Computed values

Formula; Space group; Case; Functional; Remark; Result
Co-Ni-Ag-Cu compound CoNiAgCu; Pmm2, orthorhombic; -; HSE06 hybrid DFT; -; net moment 0.8 μB per atom
SnSi7C8; F-43m, cubic; -; vdW-DF2; -; "Poisson's ratio (Hill average) 0.146; Vickers hardness (empirical estimate) 24.39 GPa; longitudinal speed of sound in a polycrystal 10.28 km/s; transverse speed of sound in a polycrystal 6.622 km/s; elastic Debye temperature 956.4 K"
Ta-Al compound TaAl; Cmmm, orthorhombic; -; HSE06 hybrid DFT; -; volume 17 Å³ per atom
Pt-Mg-Al compound Pt6MgAl; Fm-3m, cubic; -; HSE06 hybrid DFT; -; calculated band gap 0.0 eV
In2Ga2Sb3As; P3m1, trigonal; (0001) in-plane biaxial strain of -1.5%; MS-PBEl; -; volume 30 Å³ per atom
nickel aluminum oxide (NiAlO3); R-3, rhombohedral; -; DFT-LDA; -; "density of states within about 0.2 eV of the Fermi level 0.515 states/eV per atom; spin polarisation near the Fermi level 98.48 %; largest spin moment on one atom 0.724 μB"
BN; P-6m2; -; DFT-LDA; doubtful: it includes the strain energy of another functional's geometry; energy relative to the P63/mmc structure -0.62 meV/atom
aluminum telluride (AlTe); Fm-3m, cubic; -; r2SCAN meta-GGA; -; "density of states within about 0.2 eV of the Fermi level 0.443 states/eV per atom; mean Fermi velocity 9.716 10⁵ m/s"
potassium silver selenide (KAgSe); P4/nmm, tetragonal; [001], [110] shear strain component = +5.4%; r2SCAN meta-GGA; -; "energy relative to the unstrained cell 2.946 meV/atom; shear stress 0.674 GPa"
vanadium hafnium molybdenum carbide (VHfMoC3); P-3m1, trigonal; -; HSE06 hybrid DFT; -; density of states within about 0.4 eV of the Fermi level 0.328 states/eV per atom
NbReMo2Se8; Pmm2; -; r2SCAN+rVV10; without LO-TO splitting; top optical phonon 330 cm⁻¹
inverse Heusler Mn2CoSi; F-43m, cubic; -; DFT (PBEsol); -; volume 11 Å³ per atom
Sr-Ag-Zn-Hg compound Sr2Ag8ZnHg; P-6m2, hexagonal; -; optB88-vdW; -; volume 22 Å³ per atom
rubidium cesium gold phosphide (RbCsAu4P2); I-4m2, tetragonal; -; DFT (PBEsol); doubtful; static permittivity 17
lutetium aluminum tantalum oxide (LuAlTa2O8); Imm2, orthorhombic; -; DFT (PBEsol); without LO-TO splitting; top optical phonon 846 cm⁻¹
NaLi2AgSr2S4; Cm, monoclinic; -; DFT (PBEsol); -; mean electron mass 0.26 electron masses